Calculated properties

We ran r2SCAN, harmonic on RbPaS3 in Pm-3m, No. 221 (element: Rb) and found that its lowest zone-center optical phonon frequency from r2SCAN (imaginary modes shown as negative) is 60 cm^-1, its highest optical phonon frequency at the Gamma point calculated with r2SCAN without LO/TO splitting is 280 cm^-1, its lowest cell-doubling phonon frequency (r2SCAN, negative if imaginary) is -14 cm^-1, its largest imaginary phonon frequency (r2SCAN, given as negative, 0 if none) is -14 cm^-1, its max. phonon freq. (r2SCAN) is 436 cm^-1 and its wavenumber of the octahedral tilting mode at the r2SCAN level (negative when imaginary) is -14 cm^-1.
We ran r2SCAN, harmonic on CsIBr in I4/mmm and found that its lowest zone-center optical phonon frequency from r2SCAN (imaginary modes shown as negative) is 17 cm^-1, its highest optical phonon frequency at the Gamma point calculated with r2SCAN without LO/TO splitting is 171 cm^-1, its lowest cell-doubling phonon frequency (r2SCAN, negative if imaginary) is 6 cm^-1, its largest imaginary phonon frequency (r2SCAN, given as negative, 0 if none) is 0 cm^-1, its max. phonon freq. (r2SCAN) is 173 cm^-1 and its average phonon frequency (r2SCAN) is 62 cm^-1.
We ran r2SCAN, harmonic on Ba2LaTaO6 in Fm-3m and found that its lowest zone-center optical phonon frequency from r2SCAN (imaginary modes shown as negative) is -141 cm^-1, its highest optical phonon frequency at the Gamma point calculated with r2SCAN without LO/TO splitting is 825 cm^-1, its lowest cell-doubling phonon frequency (r2SCAN, negative if imaginary) is -122 cm^-1, its largest imaginary phonon frequency (r2SCAN, given as negative, 0 if none) is -141 cm^-1 and its max. phonon freq. (r2SCAN) is 825 cm^-1.
When double perovskite Ba2YSbO6 is calculated with r2SCAN, harmonic, the lowest zone-center optical phonon frequency from r2SCAN (imaginary modes shown as negative) is 26 cm^-1, the highest optical phonon frequency at the Gamma point calculated with r2SCAN without LO/TO splitting is 760 cm^-1, the lowest cell-doubling phonon frequency (r2SCAN, negative if imaginary) is 80 cm^-1, the largest imaginary phonon frequency (r2SCAN, given as negative, 0 if none) is 0 cm^-1, the max. phonon freq. (r2SCAN) is 760 cm^-1 and the average phonon frequency (r2SCAN) is 296 cm^-1.
When Al(OH)F2·H2O in Cmc2_1, No. 36 is calculated with r2SCAN+rVV10, harmonic, the lowest zone-center optical phonon frequency from r2SCAN (imaginary modes shown as negative) is 107 cm^-1, the highest optical phonon frequency at the Gamma point calculated with r2SCAN without LO/TO splitting is 3466 cm^-1, the lowest cell-doubling phonon frequency (r2SCAN, negative if imaginary) is 19 cm^-1, the largest imaginary phonon frequency (r2SCAN, given as negative, 0 if none) is 0 cm^-1, the max. phonon freq. (r2SCAN) is 3482 cm^-1 and the average phonon frequency (r2SCAN) is 880 cm^-1.
We ran r2SCAN, harmonic on cubic Rb2KGaF6 and found that its lowest zone-center optical phonon frequency from r2SCAN (imaginary modes shown as negative) is -40 cm^-1, its highest optical phonon frequency at the Gamma point calculated with r2SCAN without LO/TO splitting is 550 cm^-1, its lowest cell-doubling phonon frequency (r2SCAN, negative if imaginary) is -34 cm^-1, its largest imaginary phonon frequency (r2SCAN, given as negative, 0 if none) is -40 cm^-1 and its max. phonon freq. (r2SCAN) is 550 cm^-1.
When LiTlO in P3m1 is calculated with r2SCAN+rVV10, harmonic, the lowest zone-center optical phonon frequency from r2SCAN (imaginary modes shown as negative) is 141 cm^-1, the highest optical phonon frequency at the Gamma point calculated with r2SCAN without LO/TO splitting is 381 cm^-1, the lowest cell-doubling phonon frequency (r2SCAN, negative if imaginary) is 17 cm^-1, the largest imaginary phonon frequency (r2SCAN, given as negative, 0 if none) is 0 cm^-1, the max. phonon freq. (r2SCAN) is 517 cm^-1 and the average phonon frequency (r2SCAN) is 240 cm^-1.
We ran r2SCAN, harmonic on SrGeN2 in P2_12_12_1, No. 19 and found that its lowest zone-center optical phonon frequency from r2SCAN (imaginary modes shown as negative) is 39 cm^-1, its highest optical phonon frequency at the Gamma point calculated with r2SCAN without LO/TO splitting is 785 cm^-1, its lowest cell-doubling phonon frequency (r2SCAN, negative if imaginary) is 69 cm^-1, its largest imaginary phonon frequency (r2SCAN, given as negative, 0 if none) is 0 cm^-1, its max. phonon freq. (r2SCAN) is 806 cm^-1 and its average phonon frequency (r2SCAN) is 354 cm^-1.